{"compound": "Ag2Au5In6Sb2", "space_group": "P1", "system": "Pb_In (site 4 of 6), 1 in 12", "method": "WC", "remark": "doubtful: it includes the strain energy of another functional's geometry", "substitution energy [eV]": 0.42}
{"compound": "Mg3Sc12Zr", "space_group": "P4/mmm", "system": "La_Sc (site 2 of 5), 1 in 24", "method": "SevenNet-0 (machine-learned potential)", "substitution energy [eV]": 0.58}